First-principles data

ωB97M-V/SMD//B3LYP-D4 predicts that the aqueous cleavage of the Hf-O bond of Hf(OH)3-OHf(OH)3 (a cluster model of HfO2) by F⁻ (3 further explicit waters, etchant at 1 mol/L, a path on which the metal first binds the new group) (remark: this method missed its lab check; includes the metal's uptake of water; the metal may hold too few waters; forms with a further bridge, which can be much lower, were left out) has an electronic energy of the reactant complex relative to the separated reactants of -157.0 kJ/mol, an electronic energy of the first transition state relative to the separated reactants (Hf-F forms) of -129.1 kJ/mol, an electronic energy of the intermediate relative to the separated reactants (with the bond whole and a new group other than water on the metal) of -216.1 kJ/mol, an electronic energy of the second transition state relative to the separated reactants (Hf-O breaks) of -162.8 kJ/mol and an electronic energy of the product complex relative to the separated reactants of -163.0 kJ/mol. ωB97M-V/SMD//B3LYP-D4 predicts that the aqueous cleavage of the Si-O bond of Si(OSiH3)(OH)F-OSiH3 (a cluster model of SiO2) by H3PO4 with H3O⁺ (3 further explicit waters, etchant at 1 mol/L, its parts already together, associative path) (remark: this method missed its lab check) has an electronic energy of the reactant complex relative to the separated reactants of -47.9 kJ/mol, an electronic energy of the first transition state relative to the separated reactants (Si-O forms) of -36.6 kJ/mol, an electronic energy of the first intermediate relative to the separated reactants (adduct) of -40.8 kJ/mol, an electronic energy of the second transition state relative to the separated reactants (H transfer) of -16.9 kJ/mol, an electronic energy of the second intermediate relative to the separated reactants (adduct) of -17.4 kJ/mol and an electronic energy of the third transition state relative to the separated reactants (Si-O breaks) of -15.0 kJ/mol. ωB97M-V/SMD//B3LYP-D4 predicts that aqueous Ti-O scission with OH⁻ as the etching species (Ti(OH)3-OTi(OH)3 cluster for TiO2) (without additional explicit water molecules, etchant 1 mol L⁻¹, hydrolysis route) (remark: this method missed its lab check; includes the metal's uptake of water; the metal may hold too few waters; with so few waters the separated reactants lie too high, so the etchant seems too reactive; forms with a further bridge, which can be much lower, were left out) has an electronic energy of the reactant complex relative to the separated reactants of -142.4 kJ/mol, an electronic energy of the transition state relative to the separated reactants (Ti-O breaks) of -105.3 kJ/mol and an electronic energy of the product complex relative to the separated reactants of -118.5 kJ/mol. ωB97M-V/SMD//B3LYP-D4 gives the aqueous cleavage of the Si-N bond of Si(CH3)(OH)2-NHSiH3 (a cluster model of SiCN) by H2F3⁻ (3 further explicit waters, etchant at 1 mol/L, associative path) (remark: this method missed its lab check) an electronic energy of the reactant complex relative to the separated reactants of -55.0 kJ/mol, an electronic energy of the first transition state relative to the separated reactants (Si-F forms) of -25.6 kJ/mol, an electronic energy of the intermediate relative to the separated reactants (adduct) of -78.3 kJ/mol, an electronic energy of the second transition state relative to the separated reactants (Si-N breaks) of -74.3 kJ/mol and an electronic energy of the product complex relative to the separated reactants of -121.9 kJ/mol. ωB97M-V/SMD//B3LYP-D4 predicts that the cleavage of the In–N bond by HF in water for the InCl2(H2O)-NHIn(OH)2(H2O) cluster model of InN (3 added explicit waters, c(etchant) = 1 mol/L, via initial addition of the new group to the metal) (remark: this method missed its lab check; includes the metal's uptake of water; the metal may hold too few waters; forms with a further bridge, which can be much lower, were left out) has an electronic energy of the reactant complex relative to the separated reactants of -127.0 kJ/mol, an electronic energy of the first transition state relative to the separated reactants (In-F forms) of -107.6 kJ/mol, an electronic energy of the intermediate relative to the separated reactants (with the bond whole and a new group other than water on the metal) of -134.9 kJ/mol, an electronic energy of the second transition state relative to the separated reactants (In-N breaks and H transfer) of -60.5 kJ/mol and an electronic energy of the product complex relative to the separated reactants of -134.9 kJ/mol. ωB97M-V/SMD//B3LYP-D4 gives the aqueous cleavage of the Si-N bond of SiCl(OH)2-NHSiH3 (a cluster model of nitride with leftover Cl) by H2PO4⁻ (3 additional explicit H₂O, etchant at 1 mol L⁻¹, associative reaction path) (remark: this method missed its lab check) an electronic energy of the reactant complex relative to the separated reactants of -52.0 kJ/mol, an electronic energy of the first transition state relative to the separated reactants (Si-O forms) of -52.2 kJ/mol, an electronic energy of the first intermediate relative to the separated reactants (adduct) of -60.9 kJ/mol, an electronic energy of the second transition state relative to the separated reactants (H transfer) of -36.2 kJ/mol, an electronic energy of the second intermediate relative to the separated reactants (adduct) of -84.8 kJ/mol and an electronic energy of the third transition state relative to the separated reactants (Si-N breaks) of -56.1 kJ/mol. ωB97M-V/SMD//B3LYP-D4 predicts that the aqueous cleavage of the Ti-N bond of Ti(NH2)3-NHTi(NH2)3 (a cluster model of a nitrogen-rich nitride of Ti) by water (hydrolysis in pure water, 3 additional explicit water molecules) (remark: this method missed its lab check; includes the metal's uptake of water; the metal may hold too few waters; forms with a further bridge, which can be much lower, were left out) has an electronic energy of the reactant complex relative to the separated reactants of -491.8 kJ/mol and an electronic energy of the transition state relative to the separated reactants (Ti-N breaks) of -460.3 kJ/mol. ωB97M-V/SMD//B3LYP-D4 gives the aqueous cleavage of the Si-Si bond of SiF3-SiH2SiH3 (a cluster model of silicon) by OH⁻ (3 further explicit waters, etchant at 1 mol/L, associative path) (remark: this method missed its lab check) an electronic energy of the reactant complex relative to the separated reactants of -24.8 kJ/mol, an electronic energy of the first intermediate relative to the separated reactants (adduct) of -49.0 kJ/mol, an electronic energy of the second transition state relative to the separated reactants (2 H transfers) of -48.4 kJ/mol, an electronic energy of the second intermediate relative to the separated reactants (adduct) of -149.4 kJ/mol, an electronic energy of the third transition state relative to the separated reactants (Si-Si breaks) of -80.9 kJ/mol and an electronic energy of the third intermediate relative to the separated reactants (with the bond broken and a new group on the center) of -91.4 kJ/mol. ωB97M-V/SMD//B3LYP-D4 predicts that the aqueous oxidation of the Si-Si bond of Si(OH)3-SiH2PH2 (a cluster model of phosphorus-doped silicon) by peracetic acid (3 extra explicit H2O, [etchant] = 1 M, multistep oxidation pathway) (remark: this method missed its lab check) has an electronic energy of the reactant complex relative to the separated reactants of -45.6 kJ/mol, an electronic energy of the first transition state relative to the separated reactants (Si-O forms and H transfer) of 9.8 kJ/mol, an electronic energy of the first intermediate relative to the separated reactants (adduct) of -9.2 kJ/mol, an electronic energy of the second transition state relative to the separated reactants (H transfer) of -8.1 kJ/mol, an electronic energy of the second intermediate relative to the separated reactants (adduct) of -19.4 kJ/mol and an electronic energy of the third transition state relative to the separated reactants (Si-O forms, Si-Si breaks, O-O breaks and H transfer) of 9.1 kJ/mol. ωB97M-V/SMD//B3LYP-D4 predicts that the aqueous cleavage of the Ge-Si bond of GeH(OH)2-SiH3 (a cluster model of SiGe) by HF2⁻ with NH4⁺ (3 further explicit waters, etchant at 1 mol/L, its parts already together, associative path) (remark: this method missed its lab check) has an electronic energy of the reactant complex relative to the separated reactants of -48.0 kJ/mol, an electronic energy of the first intermediate relative to the separated reactants (adduct) of -24.4 kJ/mol, an electronic energy of the second transition state relative to the separated reactants (Ge-Si breaks) of 88.4 kJ/mol, an electronic energy of the second intermediate relative to the separated reactants (with the bond broken and a new group on the center) of 84.9 kJ/mol, an electronic energy of the third transition state relative to the separated reactants (2 H transfers) of 94.1 kJ/mol and an electronic energy of the product complex relative to the separated reactants of -91.6 kJ/mol. ωB97M-V/SMD//B3LYP-D4 predicts that Si-Si oxidation in the SiH(SiH3)2-SiH3 silicon cluster model by H2O2(aq) (multistep oxidation, 1 extra explicit water, 1 M etchant) (remark: this method missed its lab check) has an electronic energy of the reactant complex relative to the separated reactants of -18.8 kJ/mol, an electronic energy of the first transition state relative to the separated reactants (Si-O forms) of 82.5 kJ/mol, an electronic energy of the intermediate relative to the separated reactants (with the bond whole) of 79.4 kJ/mol, an electronic energy of the second transition state relative to the separated reactants (Si-O forms, Si-Si breaks and O-O breaks) of 84.4 kJ/mol and an electronic energy of the product complex relative to the separated reactants of -503.5 kJ/mol. ωB97M-V/SMD//B3LYP-D4 predicts that the aqueous cleavage of the Si-N bond of Si(OPO(OH)2)(OH)2-NHSiH3 (a cluster model of nitride in phosphoric acid) by HF with H3PO4 (with 3 extra water molecules treated explicitly, 1 mol L⁻¹ preassembled etchant, via an associative pathway) (remark: this method missed its lab check) has an electronic energy of the reactant complex relative to the separated reactants of -68.6 kJ/mol, an electronic energy of the first transition state relative to the separated reactants (Si-O forms) of -44.5 kJ/mol, an electronic energy of the first intermediate relative to the separated reactants (adduct) of -89.1 kJ/mol, an electronic energy of the second transition state relative to the separated reactants (Si-F forms and H transfer) of -61.0 kJ/mol, an electronic energy of the second intermediate relative to the separated reactants (adduct) of -126.5 kJ/mol and an electronic energy of the third transition state relative to the separated reactants (Si-O breaks) of -74.9 kJ/mol. ωB97M-V/SMD//B3LYP-D4 predicts that the aqueous cleavage of the Ga-O bond of Ga(OH)2(H2O)-OSn(OH)3 (a cluster model of an oxide of In, Ga, Zn or Sn, such as IGZO or ITO) by H3PO4 (3 further explicit waters, etchant at 1 mol/L, a path on which the metal first binds the new group) (remark: this method missed its lab check; includes the metal's uptake of water; the metal may hold too few waters; forms with a further bridge, which can be much lower, were left out) has an electronic energy of the reactant complex relative to the separated reactants of -179.1 kJ/mol and an electronic energy of the product complex relative to the separated reactants of -168.6 kJ/mol. ωB97M-V/SMD//B3LYP-D4 gives the hydrolytic cleavage of the Si–N bond of SiF2-NH in the cyclic silicon nitride cluster SiF2NH(SiH2NH)3 by aqueous acid (H3O⁺) (3 additional explicit H₂O, etchant at 1 mol L⁻¹, associative reaction path) (remark: this method missed its lab check) an electronic energy of the reactant complex relative to the separated reactants of -35.2 kJ/mol, an electronic energy of the first transition state relative to the separated reactants (Si-O forms) of -9.7 kJ/mol, an electronic energy of the first intermediate relative to the separated reactants (adduct) of -50.9 kJ/mol, an electronic energy of the second transition state relative to the separated reactants (H transfer) of -49.0 kJ/mol, an electronic energy of the second intermediate relative to the separated reactants (adduct) of -77.1 kJ/mol and an electronic energy of the third transition state relative to the separated reactants (Si-N breaks) of -59.2 kJ/mol. ωB97M-V/SMD//B3LYP-D4 gives the rupture of the Si–N linkage upon HF2⁻ attack on Si(NH2)2(OH)–NHSiH3 (a molecular model of silicon nitride) in aqueous media (2 additional explicit H₂O, etchant at 1 mol L⁻¹, associative reaction path) (remark: this method missed its lab check) an electronic energy of the reactant complex relative to the separated reactants of -53.3 kJ/mol, an electronic energy of the first transition state relative to the separated reactants (Si-F forms) of -29.1 kJ/mol, an electronic energy of the first intermediate relative to the separated reactants (adduct) of -103.1 kJ/mol, an electronic energy of the second transition state relative to the separated reactants (Si-F forms) of -32.0 kJ/mol, an electronic energy of the second intermediate relative to the separated reactants (adduct) of -70.4 kJ/mol and an electronic energy of the third transition state relative to the separated reactants (H transfer) of -43.8 kJ/mol. ωB97M-V/SMD//B3LYP-D4 gives the aqueous cleavage of the Ti-N bond of Ti(OOH)(OH)2-NHTi(OH)3 (a cluster model of titanium nitride in peroxide) by HF with H3O⁺ (explicit solvation by 3 extra waters, 1 molar etchant in preassociated form, bond from metal to entering group formed first) (remark: this method missed its lab check; includes the metal's uptake of water; the metal may hold too few waters; forms with a further bridge, which can be much lower, were left out) an electronic energy of the reactant complex relative to the separated reactants of -150.7 kJ/mol, an electronic energy of the first transition state relative to the separated reactants (Ti-F forms) of -105.6 kJ/mol, an electronic energy of the intermediate relative to the separated reactants (with the bond whole and a new group other than water on the metal) of -181.2 kJ/mol, an electronic energy of the second transition state relative to the separated reactants (Ti-N breaks) of -135.4 kJ/mol and an electronic energy of the product complex relative to the separated reactants of -268.3 kJ/mol. ωB97M-V/SMD//B3LYP-D4 predicts that the aqueous cleavage of the Hf-O bond of Hf(OSiH3)2(OH)-OSiH3 (a cluster model of a silicate of Hf) by HF2⁻ (3 further explicit waters, etchant at 1 mol/L, a path on which the metal first binds the new group) (remark: this method missed its lab check; includes the metal's uptake of water; the metal may hold too few waters; forms with a further bridge, which can be much lower, were left out) has an electronic energy of the reactant complex relative to the separated reactants of -136.7 kJ/mol, an electronic energy of the first transition state relative to the separated reactants (Hf-F forms) of -94.6 kJ/mol, an electronic energy of the first intermediate relative to the separated reactants (with the bond whole and a new group other than water on the metal) of -174.4 kJ/mol, an electronic energy of the second transition state relative to the separated reactants (Hf-F forms) of -143.1 kJ/mol, an electronic energy of the second intermediate relative to the separated reactants (with the bond whole and a new group other than water on the metal) of -205.3 kJ/mol and an electronic energy of the third transition state relative to the separated reactants (H transfer) of -164.7 kJ/mol. ωB97M-V/SMD//B3LYP-D4 gives the aqueous oxidation of the Ge-Ge bond of GeH2(OH)-GeH3 (a cluster model of germanium) by peracetic acid with HF (3 further explicit waters, etchant at 1 mol/L, its parts already together, multistep oxidation) (remark: this method missed its lab check) an electronic energy of the reactant complex relative to the separated reactants of -40.8 kJ/mol, an electronic energy of the first transition state relative to the separated reactants (Ge-O forms and 2 H transfers) of -4.3 kJ/mol, an electronic energy of the intermediate relative to the separated reactants (adduct) of -28.3 kJ/mol and an electronic energy of the product complex relative to the separated reactants of -427.3 kJ/mol. ωB97M-V/SMD//B3LYP-D4 gives the aqueous reaction of HF with SiF3–NHSiH3 (a molecular model of silicon nitride) to cleave the Si–N linkage (no extra explicit H2O, [etchant] = 1 M, associative mechanism) (remark: this method missed its lab check) an electronic energy of the reactant complex relative to the separated reactants of -12.9 kJ/mol, an electronic energy of the first transition state relative to the separated reactants (Si-F forms and H transfer) of 46.2 kJ/mol, an electronic energy of the intermediate relative to the separated reactants (adduct) of -101.0 kJ/mol and an electronic energy of the product complex relative to the separated reactants of -46.7 kJ/mol. ωB97M-V/SMD//B3LYP-D4 predicts that the aqueous cleavage of the Si-O bond of Si(C(CH3)3)(CH3)2-OSiH3 (a cluster model of a silylated oxide or low-k film) by HF2⁻ (3 further explicit waters, etchant at 1 mol/L, direct path with no adduct) (remark: this method missed its lab check) has an electronic energy of the reactant complex relative to the separated reactants of -27.1 kJ/mol, an electronic energy of the transition state relative to the separated reactants (Si-F forms, Si-O breaks and H transfer) of 44.7 kJ/mol and an electronic energy of the product complex relative to the separated reactants of -32.9 kJ/mol. ωB97M-V/SMD//B3LYP-D4 predicts that HF-induced scission of the Si–O linkage of Si(OH)3-OH in the aqueous phase (4 additional explicit H₂O, etchant at 1 mol L⁻¹, associative reaction path) (remark: this method missed its lab check) has an electronic energy of the reactant complex relative to the separated reactants of -44.6 kJ/mol, an electronic energy of the first transition state relative to the separated reactants (Si-F forms) of -12.2 kJ/mol, an electronic energy of the first intermediate relative to the separated reactants (adduct) of -39.2 kJ/mol, an electronic energy of the second transition state relative to the separated reactants (H transfer) of -40.0 kJ/mol, an electronic energy of the second intermediate relative to the separated reactants (adduct) of -57.0 kJ/mol and an electronic energy of the third transition state relative to the separated reactants (Si-O breaks) of -41.0 kJ/mol. ωB97M-V/SMD//B3LYP-D4 gives the aqueous cleavage of the Si-O bond of Si(OH)3-OB(OH)2 (a cluster model of borosilicate glass) by HO2⁻ (keeping its O-O bond) (3 additional explicit H₂O, etchant at 1 mol L⁻¹, associative reaction path) (remark: this method missed its lab check) an electronic energy of the reactant complex relative to the separated reactants of -90.8 kJ/mol, an electronic energy of the first transition state relative to the separated reactants (Si-O forms) of -58.4 kJ/mol, an electronic energy of the intermediate relative to the separated reactants (adduct) of -81.5 kJ/mol, an electronic energy of the second transition state relative to the separated reactants (Si-O breaks and H transfer) of -37.0 kJ/mol and an electronic energy of the product complex relative to the separated reactants of -69.7 kJ/mol. ωB97M-V/SMD//B3LYP-D4 gives the wet-etch step in which aqueous F⁻ breaks the Si-O bond of the SiO2 cluster model SiF3-OSi(OH)3 (no extra explicit H2O, [etchant] = 1 M, associative mechanism) (remark: this method missed its lab check; with so few waters the separated reactants lie too high, so the etchant seems too reactive) an electronic energy of the reactant complex relative to the separated reactants of -70.1 kJ/mol, an electronic energy of the first transition state relative to the separated reactants (Si-F forms) of -71.4 kJ/mol, an electronic energy of the intermediate relative to the separated reactants (adduct) of -148.4 kJ/mol and an electronic energy of the product complex relative to the separated reactants of 5.7 kJ/mol. ωB97M-V/SMD//B3LYP-D4 predicts that the aqueous cleavage of the Si-Si bond of SiH(OSiH3)2-SiH3 (a cluster model of silicon's native oxide) by HF with H3O⁺ (with 3 extra water molecules treated explicitly, 1 mol L⁻¹ preassembled etchant, via an associative pathway) (remark: this method missed its lab check) has an electronic energy of the reactant complex relative to the separated reactants of -30.1 kJ/mol, an electronic energy of the first transition state relative to the separated reactants (Si-F forms and 2 H transfers) of -6.8 kJ/mol, an electronic energy of the intermediate relative to the separated reactants (adduct) of -11.6 kJ/mol, an electronic energy of the second transition state relative to the separated reactants (Si-Si breaks and H transfer) of 44.1 kJ/mol and an electronic energy of the product complex relative to the separated reactants of -165.4 kJ/mol. ωB97M-V/SMD//B3LYP-D4 gives the aqueous cleavage of the Si-O bond of Si-OH at a bridgehead of the cage Si(OSiH2O)3SiH (a cluster model of SiO2) by H3PO4 (3 additional explicit H₂O, etchant at 1 mol L⁻¹, associative reaction path) (remark: this method missed its lab check) an electronic energy of the reactant complex relative to the separated reactants of -48.4 kJ/mol, an electronic energy of the first transition state relative to the separated reactants (Si-O forms) of -19.8 kJ/mol, an electronic energy of the first intermediate relative to the separated reactants (adduct) of -26.7 kJ/mol, an electronic energy of the second transition state relative to the separated reactants (H transfer) of -6.6 kJ/mol, an electronic energy of the second intermediate relative to the separated reactants (adduct) of -20.1 kJ/mol and an electronic energy of the third transition state relative to the separated reactants (Si-O breaks) of -14.9 kJ/mol. ωB97M-V/SMD//B3LYP-D4 gives Ge(GeH3)(SiH3)2-H + HF (Ge-H cleavage in water, SiGe cluster model) (3 more waters included explicitly, 1 mol dm⁻³ etchant, proceeds directly with no adduct) (remark: this method missed its lab check) an electronic energy of the reactant complex relative to the separated reactants of -22.7 kJ/mol, an electronic energy of the transition state relative to the separated reactants (Ge-F forms, Ge-H breaks and H transfer) of 109.4 kJ/mol and an electronic energy of the product complex relative to the separated reactants of -3.9 kJ/mol. ωB97M-V/SMD//B3LYP-D4 gives the aqueous cleavage of the Si-Si bond of SiH(OH)-Si on an edge of a ten-atom cage cut from silicon and capped with H, as on a (100) face (a cluster model of silicon) by water (helped by NH3) (3 further explicit waters, etchant at 1 mol/L, direct path with no adduct) (remark: this method missed its lab check) an electronic energy of the reactant complex relative to the separated reactants of -52.5 kJ/mol, an electronic energy of the first transition state relative to the separated reactants (Si-O forms, Si-Si breaks and H transfer) of -11.4 kJ/mol, an electronic energy of the intermediate relative to the separated reactants (with the bond broken and a new group on the center) of -59.5 kJ/mol, an electronic energy of the second transition state relative to the separated reactants (H transfer) of -27.0 kJ/mol and an electronic energy of the product complex relative to the separated reactants of -116.5 kJ/mol. ωB97M-V/SMD//B3LYP-D4 predicts that scission of the boron–oxygen bond of B(OH)F-OSi(OH)3, a cluster model of borosilicate glass, by HF2⁻ accompanied by NH4⁺ in water (with 3 extra water molecules treated explicitly, 1 mol L⁻¹ preassembled etchant, via an associative pathway) (remark: this method missed its lab check) has an electronic energy of the reactant complex relative to the separated reactants of -59.3 kJ/mol, an electronic energy of the first transition state relative to the separated reactants (B-F forms) of -46.2 kJ/mol, an electronic energy of the first intermediate relative to the separated reactants (adduct) of -86.3 kJ/mol, an electronic energy of the second transition state relative to the separated reactants (H transfer) of -65.1 kJ/mol, an electronic energy of the second intermediate relative to the separated reactants (adduct) of -68.1 kJ/mol and an electronic energy of the product complex relative to the separated reactants of -114.7 kJ/mol. ωB97M-V/SMD//B3LYP-D4 predicts that the Si-O hydrolysis step in acidic wet etching of SiO2 (modeled by the Si(OSiH3)(OH)2-OH cluster) with aqueous H3O⁺ (3 additional explicit H₂O, etchant at 1 mol L⁻¹, associative reaction path) (remark: this method missed its lab check; probably too high, as the hydronium must stay beside the bond) has an electronic energy of the reactant complex relative to the separated reactants of -40.0 kJ/mol, an electronic energy of the first transition state relative to the separated reactants (Si-O forms and H transfer) of 4.7 kJ/mol, an electronic energy of the intermediate relative to the separated reactants (adduct) of -4.9 kJ/mol, an electronic energy of the second transition state relative to the separated reactants (Si-O breaks and H transfer) of 4.3 kJ/mol and an electronic energy of the product complex relative to the separated reactants of -40.0 kJ/mol. ωB97M-V/SMD//B3LYP-D4 gives wet-chemical oxidation by aqueous HO2⁻ of the Si-H bond in SiH(OH)2-H (3 extra explicit H2O, [etchant] = 1 M, multistep oxidation pathway) (remark: this method missed its lab check) an electronic energy of the reactant complex relative to the separated reactants of -68.1 kJ/mol, an electronic energy of the first transition state relative to the separated reactants (Si-O forms) of -42.9 kJ/mol, an electronic energy of the intermediate relative to the separated reactants (adduct) of -67.6 kJ/mol and an electronic energy of the product complex relative to the separated reactants of -525.9 kJ/mol. ωB97M-V/SMD//B3LYP-D4 gives the aqueous cleavage of the Si-Sb bond of SiH2(OH)-SbH2 (a cluster model of antimony-doped silicon) by F⁻ with NH4⁺ (with 3 extra water molecules treated explicitly, 1 mol L⁻¹ preassembled etchant, via an associative pathway) (remark: this method missed its lab check) an electronic energy of the reactant complex relative to the separated reactants of -43.2 kJ/mol, an electronic energy of the first intermediate relative to the separated reactants (adduct) of -46.4 kJ/mol, an electronic energy of the second transition state relative to the separated reactants (Si-Sb breaks) of -44.9 kJ/mol, an electronic energy of the second intermediate relative to the separated reactants (with the bond broken and a new group on the center) of -48.0 kJ/mol, an electronic energy of the third transition state relative to the separated reactants (H transfer) of -22.8 kJ/mol and an electronic energy of the product complex relative to the separated reactants of -91.9 kJ/mol. ωB97M-V/SMD//B3LYP-D4 gives the aqueous cleavage of the Si-Br bond of Si(SiH3)3-Br (a cluster model of silicon after a halogen's etch) by acid hydrolysis with H3O⁺ (6 further explicit waters, etchant at 1 mol/L, associative path) (remark: this method missed its lab check; probably too high, as the hydronium must stay beside the bond) an electronic energy of the reactant complex relative to the separated reactants of -29.8 kJ/mol, an electronic energy of the first transition state relative to the separated reactants (Si-O forms and 2 H transfers) of -15.0 kJ/mol, an electronic energy of the intermediate relative to the separated reactants (adduct) of -43.8 kJ/mol, an electronic energy of the second transition state relative to the separated reactants (Si-Br breaks and H transfer) of -28.0 kJ/mol and an electronic energy of the product complex relative to the separated reactants of -45.5 kJ/mol.